monoclinic HfO2(010) between Pt(111) electrodes, Hf atom (bonded to 5 O at 1.96 to 2.69 Å and 1 Pt at 2.62 Å; 2.5 Å into the monoclinic HfO2(010) from the electrode's outer plane) in a stack; r²SCAN ΔSCF (remark: atoms' shifts narrowly missed their lab check; one small model of the interface; the shift's zero is unsure by a few tenths of an eV; the frozen core made Hf's shifts 21% too large in test molecules); Hf 4f core-electron binding energy shift (ΔCEBE), zeroed at the mean 3 to 5.5 Å from the metal in the monoclinic HfO2(010) layer: -0.74 eV
non-crystalline SiO2, one H2O molecule, at the transition state in the bottleneck of one simulation cell, within a ring of 11 Si and 11 O, centered 2.18 Å from the nearest atom of the unperturbed glass, shortest contact H···O 1.71 Å; r²SCAN+rVV10 (remark: a learned potential made the glass; a lower path may be missing; the top is approximate, as no saddle converged); 7th highest harmonic frequency of the guest (host atoms fixed): 240 cm⁻¹; 8th highest harmonic frequency of the guest (host atoms fixed): 120 cm⁻¹
cubic GaP, point defect Vac_P, charge 0, spin 1/2, about Cs symmetry, nucleus: P with 4 Ga at 2.35 to 2.38 Å, 4.57 Å from the atom with the most spin, mean of 2 alike; r²SCAN on HSE06 geometries (remark: this charge is never the stable one); Voronoi spin population of the atom: 0.041 electrons
Pt_2 cluster on monolayer WS2, most stable cluster geometry obtained, surface reaction not included; rev-vdW-DF2 (remark: the same calculation in r2SCAN+rVV10 missed its lab check; the program warned about an electronic state); binding energy per atom relative to free atoms (positive = bound): 3.05 eV
diamond cubic Si, (F_i + O_i) complex, charge -1, atom: O with 2 Si at 1.65 Å, part of the defect; r²SCAN ΔSCF (remark: such values missed their lab check; one k-point can split like atoms by about 0.3 eV); ΔE_B(O 1s) relative to O_i (q = 0): -0.57 eV; initial-state contribution to the O 1s core-level shift relative to interstitial O in charge state 0: -0.46 eV; final-state relaxation contribution to the O 1s BE shift (reference: O interstitial at charge 0): -0.11 eV
reaction Al(CH3CH(CH2)CH3)3* → Al(CH3CH(CH2)CH3)2* + CH3CH(CH2)CH3* on Al-terminated RuAl(100); r²SCAN+rVV10//rev-vdW-DF2 (remark: the same calculation in rev-vdW-DF2 missed its lab check); activation barrier relative to the adsorbed reactant: 0.85 eV; TS energy vs. gas-phase reactant: -0.82 eV
gas-phase silylation reaction MoF5 + Si2H6 → Mo(SiH3)F4 + SiH3F; CCSD(T)//ωB97X-D3(BJ) (remark: not checked against measurements); ΔH_r(T = 298 K): -72.0 kJ mol⁻¹
low-density amorphous InGaZnO4 (4.75 g/cm³), Ga atom (neighbours O at 1.83, 1.89 and 1.96 Å; H at 1.57 Å; nearest metal Ga at 3.00 Å; 1.57 Å from the defect) at an O vacancy holding two H (charge +2; as one H on metal and a hydroxyl; the missing O was bonded to 1 Ga and 2 Zn; nearest metals Ga at 1.8 Å, Zn at 2.5 Å, Zn at 2.8 Å, In at 3.1 Å and Ga at 3.7 Å); r²SCAN (remark: not checked against measurements; a learned potential made the glass; without the cell's charged background, about 0.2 eV higher per unit of positive charge; with the core hole its sign may differ); initial-state gallium 1s core-electron binding energy minus its mean value in the film without defects: 1.26 eV; initial-state ΔBE(Ga 1s) vs. the same atom without the defect: 0.87 eV
gaseous TiOBr, name: bromooxotitanium; r²SCAN-D4//ωB97X-D3(BJ) (remark: not checked against measurements; an electronic state is unsure); anion vertical electron detachment energy (VEDE): 1.71 eV
otherwise hydrogen-terminated Si(001) 2x1 surface, reaction Ga(CH3)3(g) → Ga(CH3)2* + CH3* (dissociative adsorption; Ga(CH3)2 goes to the Ge atom and CH3 to the Si atom) at the two atoms of one dimer (bare Si and bare Ge), in-plane supercell area 2.36 nm²; rev-vdW-DF2//r²SCAN+rVV10 (remark: not checked against measurements); adsorption energy before reaction, E(adsorbed) − E(separated): -0.62 eV; energy of the product relative to the separated reactants: -2.49 eV
gas-phase electron-impact dissociative ionization CdBr + e⁻ → Cd⁺ + Br + 2e⁻; r²SCAN-D4//ωB97X-D3(BJ) (remark: not checked against measurements); reaction threshold energy from thermochemistry at 0 K: 10.57 eV
rutile TiO2 with 1 Ge for Ti in 8 formula units, (101) film clamped to the lattice of IrO2, space group P-1; r²SCAN+rVV10 (remark: not checked against measurements); effective number of neighbours coordinating germanium: 6; largest Ge displacement magnitude u_max from ideal positions: 0.00 Å; largest O displacement magnitude u_max from ideal positions: 0.08 Å
wurtzite CdS (space group P63mc), interstitial Al; DD-RSH-CAM (remark: a further charge may be stable; a lower state may be missing; this method missed its lab check); lowest stable charge state q: 0.00 e
a-In-Ga-O (cation ratio In:Ga = 2:1), In atom (bonded to 6 O; 3.08 Å from the defect) at an O vacancy holding one H (charge +1; as H on metal; the missing O was bonded to 1 In and 2 Ga; nearest metals Ga at 2.1 Å, Ga at 2.5 Å, In at 3.1 Å, Ga at 3.2 Å and Ga at 3.6 Å); r²SCAN (remark: such values missed their lab check, which had only other elements; a learned potential made the glass); ¹¹⁵In quadrupolar coupling constant C_Q: 271 MHz; electric-field-gradient (EFG) asymmetry η: 0.37
α-quartz GeO2 (space group P3121), vacancy of O next to interstitial H, charge 0, spin 1/2, about C1 symmetry, nucleus: Ge with 3 O at 1.79 to 1.81 Å, with the most spin; DD-PBE0 on HSE06 geometries (remark: this charge is never the stable one); ⁷³Ge quadrupolar coupling constant: 36.7 MHz; Voronoi spin population of the atom: 0.394 electrons
the gas-phase ion-pair formation e⁻ + SnH(OMe)2 → SnH(OMe)⁻ + OCH3⁺ (rearranged) + e⁻; B2GP-PLYP-D3(BJ)//ωB97X-D3(BJ) (remark: not checked against measurements); reaction threshold energy from thermochemistry at 0 K: 8.08 eV
gas-phase formation of CuH and Al(CH3)2Cl from CuCl and AlH(CH3)2 via ligand exchange; transition-state theory with Eckart tunneling on r²SCAN-D4//ωB97X-D3(BJ) (remark: not checked against measurements; in ωB97M-V at 300 °C it's limited by collisions, so only an upper bound; overstated, as the saddle lies below the reactants; the pair may be trapped as a complex); log₁₀ of the rate coefficient in cm³ molecule⁻¹ s⁻¹ at 100 °C in the high-pressure limit: -9.4; log₁₀ of the rate coefficient in cm³ molecule⁻¹ s⁻¹ at 200 °C in the high-pressure limit: -9.4; log₁₀ of the rate coefficient in cm³ molecule⁻¹ s⁻¹ at 300 °C in the high-pressure limit: -9.3; log₁₀ of the rate coefficient in cm³ molecule⁻¹ s⁻¹ at 400 °C in the high-pressure limit: -9.3
*CH2NH → *CHNH + *H on C54-TiSi2(111) (Si-terminated); RPBE//rev-vdW-DF2 (remark: not checked against measurements); reaction energy at infinite separation of the adsorbed species: 0.18 eV
Sc-doped wurtzite AlN with Sc on 33.3% of cation sites, filling adjacent (0001) planes one after another, no external stress, supercell composition Al32Sc16N48, one polar domain; HSE; piezoelectric stress coefficient e33: 1.62 C m⁻²; piezoelectric stress coefficient e31: -0.53 C m⁻²; piezoelectric stress coefficient e15: -0.38 C m⁻²; effective e31 of a clamped film: -1.28 C m⁻²
freestanding (111)-oriented monoclinic Hf0.5Zr0.5O2 (P21/c) thin film with a thickness of 4 cation layers, clean surfaces, Hf and Zr occupying alternate lattice planes; r²SCAN+rVV10 (remark: not checked against measurements); mean effective coordination number CN_eff for cation plane 1 from the top surface and its counterpart from the bottom surface: 5.55; mean effective coordination number CN_eff for cation plane 2 from the top surface and its counterpart from the bottom surface: 6.7
reaction GaFI(g) → GaF(g) + I(g); CCSD(T)//ωB97X-D3(BJ) (remark: not checked against measurements); BDE at 0 K: 0.65 eV
amorphous InGaZnO_x (In/Ga/Zn molar ratio 1/1/4), O atom (bonded to 1 Ga and 2 Zn; 3.63 Å from the defect) at an O vacancy (charge +2; the missing O was bonded to 1 In and 3 Zn; nearest metals In at 2.0 Å, Zn at 2.4 Å, Zn at 2.4 Å, Zn at 2.5 Å and Zn at 3.1 Å); r²SCAN (remark: such values missed their lab check; a learned potential made the glass); C_Q(¹⁷O): 4.74 MHz; electric-field-gradient (EFG) asymmetry η: 0.65
SiC (space group F-43m), Zr on Si's site at the intrinsic stacking fault on (111), charge 0, relative to its site in the bulk; HSE06 on r²SCAN geometries (VASP) (remark: not checked against measurements); site energy ΔE in a hexagonal (h) stacking environment, 0.3 Å from the centre of the planar defect towards the cation-terminated face: -0.235 eV; relative defect energy ΔE at a hexagonal (h) site 2.2 Å from the fault mid-plane towards the anion-polar face: -0.011 eV; relative energy of the site with local cubic stacking 2.8 Å from the fault midplane on the cation-face side: -0.232 eV
amorphous InGaZnO_x (In/Ga/Zn molar ratio 3/1/2), O atom (bonded to 3 Ga at 1.87 to 1.89 Å), pristine, quenched model 7; HSE06 on r²SCAN geometries (remark: such values missed their lab check; a learned potential made the glass); C_Q(¹⁷O): 5.54 MHz